First-principles data

Formula, Case, Method, Remark, "Formation energy with E_F at the electrode Fermi level, relative to N₂ and O₂ molecules [eV]"
N on O's site in a stack of monoclinic HfO2(010) between TiN(001) electrodes, "7.0 Å from the electrode's outer plane at interface 1, in the monoclinic HfO2, at a site bonded to 3 Hf, 9.4×10¹³ per cm²", r2SCAN, one site in one model; includes a wider rearrangement of the stack; not checked against measurements, 2.19